First-principles data

We ran r2SCAN on La2Cu2O5 (Pbam) and found that its energy of formation is -2.39 eV/atom.
When β-NiUO4 is calculated with r²SCAN+U, the computed least direct gap is 1.81 eV.
When CrTi2O5 (P-1, No. 2) is calculated with r²SCAN+U, the largest atomic moment is 2.44 μB, the magnetisation is 0.00 T and the lead of parallel spins over the best other order is -12 meV per magnetic atom.
We ran r2SCAN on TlNi3AlO8 (R-3m, No. 166) and found that its computed least direct gap is 1.23 eV.